First-principles data

At the PBEsol ΔSCF on r2SCAN+rVV10 geometries level, a surface Mo atom (bonded to 10 Mo, and to C of the adsorbate; level with the adsorbate-free surface's top heavy atom; one of 5 alike) beside reacted GaMe3 (split into CH3Ga (on Mo) and 2 × CH3 (on Mo)) on clean Mo(110) (0.89 nm⁻² coverage) (remark: its lab check passed, but had no case like this; other products may be lower) shows a core-level Mo 3d5/2 binding energy (from the Fermi level, calibrated to one measured line) of 227.73 eV and a core-level Mo 3d5/2 binding-energy shift (relative to the substrate's own line) of -0.16 eV.